| Formula | Symmetry | System | Theory | Result |
|---|---|---|---|---|
| CoPtF6 | R-3 | - | PBEsol+DMFT | largest persistent d-electron local moment in the paramagnet 2.894 μB; largest instantaneous d-shell moment m_inst 2.916 μB |
| Mn3Fe2Si3 | P63/mcm | Cd substituting for Mn, 1 in 12 | PBEsol+DMFT | largest persistent d-electron local moment in the paramagnet 2.386 μB; largest instantaneous d-shell moment m_inst 2.882 μB |
| Fe2Pd2Ni5 | C2/m | - | PBEsol+DMFT | largest persistent d-electron local moment in the paramagnet 2.673 μB; largest instantaneous d-shell moment m_inst 2.852 μB |
| MnFe3Se4 | P-42m | - | PBEsol+DMFT | largest persistent d-electron local moment in the paramagnet 1.977 μB; largest instantaneous d-shell moment m_inst 2.573 μB |
| Ba3MnN3 | P63/m | Sr-on-Ba substitution, 1 in 12 | PBEsol+DMFT | largest persistent d-electron local moment in the paramagnet 1.553 μB; largest instantaneous d-shell moment m_inst 2.193 μB |
| Fe5Al8 | I-43m | - | PBEsol+DMFT | largest persistent d-electron local moment in the paramagnet 1.315 μB; largest instantaneous d-shell moment m_inst 2.054 μB |
| A15 trichromium silicide | - | Pt-on-Si substitution, 1 in 8 | PBEsol+DMFT | largest persistent d-electron local moment in the paramagnet 0.180 μB; largest instantaneous d-shell moment m_inst 1.958 μB |
| SrPd3Au2 | P6/mmm | - | PBEsol+DMFT | largest persistent d-electron local moment in the paramagnet 0.031 μB; largest instantaneous d-shell moment m_inst 0.576 μB |
| Ag4MoWO8 | F-43m | - | PBEsol+DMFT | largest persistent d-electron local moment in the paramagnet 0.000 μB; largest instantaneous d-shell moment m_inst 1.567 μB |
| ZrNbV2Ge2 | P4mm | Hf substituting for Nb, 1 in 4 | PBEsol+DMFT | largest persistent d-electron local moment in the paramagnet 0.166 μB; largest instantaneous d-shell moment m_inst 1.842 μB |
| Pt6Ni5P | Immm | - | PBEsol+DMFT | largest persistent d-electron local moment in the paramagnet 0.480 μB; largest instantaneous d-shell moment m_inst 1.057 μB |
| Sb2NiCS2 | Cm | - | PBEsol+DMFT | largest persistent d-electron local moment in the paramagnet 0.205 μB; largest instantaneous d-shell moment m_inst 1.094 μB; quasi-particle mass in units of the bare band mass 1.344 |